Computed values

| Crystal | System | Functional | Remark | Log10 of the rate constant of the reaction from the adsorbed state in s⁻¹ (400 °C) |
|---|---|---|---|---|
| a-Al₂O₃ slab with 7.2 surface OH per nm² | reaction [C5HF6O2]* + MoCl5 → Cl* + [C5HF6O2]MoCl4* at a full inhibitor layer of hexafluoroacetylacetone (enol) (bound by Hhfac + OH* → C5HO2F6* + H2O; 2.7 per nm²), 1.11 nm² cell, gas at 10 Pa | transition-state theory on optB88-vdW//r²SCAN+rVV10 | not checked against measurements; from a constrained structure, not a true saddle; one patch of a glass that a learned potential made; the slab has a lower form; with estimated vibrations | -16.2 |